Calculated properties

Cl-modified Al(111) (10.9 Cl nm⁻² added to the bare surface), recoil ejection of AlCl from the surface, kick along the outward normal to the group fragment of 1 Al and 1 Cl as a whole with ligands that it shared with its neighbours, which has 7 Al-Al and 1 Cl-Al bonds to the surface and whose Al lies 5.66 Å below the highest atom, 0.83 nm² cell at 0 K, one trajectory after a recoil of 3.125 eV | r2SCAN molecular dynamics | force pulling the fragment of 1 Al and 1 Cl back (at 17.06 fs): 1.29 eV/Å | force pulling the fragment of 1 Al and 1 Cl back (at 36.17 fs): 1.00 eV/Å | force pulling the fragment of 1 Al and 1 Cl back (at 57.13 fs): 0.80 eV/Å | force pulling the fragment of 1 Al and 1 Cl back (at 81.34 fs): 0.80 eV/Å | force pulling the fragment of 1 Al and 1 Cl back (at 111.74 fs): 0.76 eV/Å | force pulling the fragment of 1 Al and 1 Cl back (at 145.71 fs): 0.57 eV/Å